Calculated properties

compound  symmetry  system  method  remark  surface energy σ [J/m2]
AlNb6Ta  #25  (012) surface  r²SCAN  -  2.37
Al8Ag4CaSi  #99  (101) surface  r²SCAN  -  1.10
BiAl3In2Sb4  #160  (10-11) surface  r2SCAN+rVV10  -  0.76
Mg2NaK3Si2O8  #29  (100) surface  r2SCAN+rVV10  -  1.13
NiFe3  #225  (331) surface  r²SCAN  -  2.50
Al3CuNiGe  #160  (01-12) surface, nonmagnetic calculation  r²SCAN  -  1.37
Pt2Na4O  #139  (001) surface  r²SCAN  -  0.51
Mo4BiLu7O24  #3  (100) surface  r2SCAN+U  -  0.90
PtNi2Mn  #123  (110) surface  r²SCAN  -  2.25
IrSr4O6  #167  (11-20) surface  r²SCAN  -  0.90
ScCuAl4  I4/mmm  (118) surface  r²SCAN  -  1.36
lutetium dodecaboride  #225  (311) surface  r²SCAN  -  2.93
Cs5SiAs3  #189  (11-20) surface  r²SCAN  -  0.19
Zn2CdBeP4  #4  (100) surface  r²SCAN  -  0.69
SnKSb  #186  (10-10) surface  r2SCAN+rVV10  -  0.51
BeZnS2  #122  (110) surface  r²SCAN  -  0.61
Ruddlesden-Popper RuBa2O4  -  (001) surface  r²SCAN  -  0.47
tin telluride  #186  (11-24) surface  r2SCAN+rVV10  -  0.40
Hf2B2C  R-3m  (01-15) surface  r²SCAN  -  2.41
Sc4Rh3Ir  P4/mmm  (312) surface  r²SCAN  -  2.04
Al12Ga12Os7  #200  (211) surface  r²SCAN  perhaps lowered by a distortion  1.41
CaBaN4  #12  (111) surface  r²SCAN  -  0.38
AlCu6Si  #187  (30-31) surface  r²SCAN  -  1.46
PbSr3O4  #221  (110) surface  r²SCAN  -  0.74
Li6BiTe2  P-3m1  (01-11) surface  r2SCAN+D4  -  0.32
YLaCS  #160  (10-14) surface  r²SCAN  -  0.72
AlZr2N  #194  (10-10) surface  r²SCAN  -  1.61
Be15Pd2Li  #156  (10-11) surface  r²SCAN  -  2.22
ScTi4N5  Immm  (010) surface  r²SCAN  -  1.45
HoScHg  Pnma  (102) surface  r²SCAN  -  1.37
SnTi2Al2GeSiO13  #143  (11-22) surface  r²SCAN  may be polar  1.50
TaTlO3F2  #9  (100) surface  r²SCAN  may be polar  0.59